compound & space group & case & method & result \\
\hline
LaH2I & No. 164 & sheared by +3.6% between the [11-20] and [0001] axes & r2SCAN+D3(BJ) & lowest optical-branch frequency at the BZ center (negative for an imaginary mode) 33.22 1/cm \\
TeCl3 & No. 8 & under 6 GPa & DSH & calculated direct band gap 4.346 eV \\
Co2HfSi2 & I4/mmm & - & LDA & DOS within ~0.2 eV of E_F 0.501 states/eV per atom \\
NbTi3C2Si2 & No. 25 & - & r2SCAN & a 2.998 Å; b-axis lattice constant 5.684 Å; lattice constant c 6.491 Å; density ρ 4.755 g/cm³; mean NN distance 2.277 Å \\